1. Sc₅CSe₄ [I4/m], S-on-Se substitution (SSe), substituted fraction x = 1/12: GAM (remark: doubtful: it includes the strain energy of another functional's geometry) energy of substitution -0.61 eV
2. K₂NaIrCl₆ [I4/m], I-on-Cl substitution (ICl) (2-fold site), substituted fraction x = 1/18: rev-vdW-DF2 (remark: doubtful: it includes the strain energy of another functional's geometry) energy of substitution 0.87 eV